| Compound | Space group | Method | Remark | Highest phonon wavenumber, LO-TO splitting not included [cm⁻¹] | Zero-point vibrational energy (ZPVE) [eV atom⁻¹] | Molar vibrational entropy at 298 K (per mole of formula units) [J/(mol K)] |
|---|---|---|---|---|---|---|
| hexagonal tantalum disilicide | - | rev-vdW-DF2 | - | 401 | 0.046 | 72.5 |
| tetrachlorotitanium | No. 14 | rev-vdW-DF2 | has imaginary modes | 497 | 0.034 | 202.6 |
| transjordanite (dinickel phosphide) | - | rev-vdW-DF2 | - | 450 | 0.040 | 86.3 |
| Nb2B3 | No. 63 | rev-vdW-DF2 | - | 762 | 0.081 | 70.9 |
| A15 Mo3Al | - | rev-vdW-DF2 | - | 346 | 0.042 | 102.0 |
| Rh3Si4 | No. 62 | rev-vdW-DF2 | - | 451 | 0.047 | 171.7 |
| TaZn2 Laves phase | - | rev-vdW-DF2 | - | 326 | 0.029 | 103.1 |
| rhombohedral divanadium trioxide | - | rev-vdW-DF2 | open d shells are described poorly without a U | 611 | 0.071 | 77.2 |
| L12 Zr3Al | - | rev-vdW-DF2 | - | 256 | 0.030 | 133.1 |
| rutile-type cobaltous fluoride | - | rev-vdW-DF2 | open d shells are described poorly without a U | 481 | 0.047 | 74.3 |
| Nb4O5 | No. 137 | rev-vdW-DF2 | open d shells are described poorly without a U | 664 | 0.065 | 161.4 |